Within r2SCAN, LaMnSi [P4/nmm] is found to have a ρ_calc of 5.54 g/cm^3, an energy of cohesion of 4.55 eV/atom and a DOS(EF) of 0.324 per eV per atom.